Compound	Space group	Case	Functional	H LVM energy (lowest of 3 modes, fixed host) [meV]	Second-lowest of the three local vibrational mode energies of H (host atoms fixed) [meV]	ħω_max of the three H modes (fixed host) [meV]
Ti3SiC2	P63/mmc, #194	hydrogen interstitial defect, ground-state configuration, H adjacent to 2 Ti and 3 Si	DFT-r2SCAN	43	43	168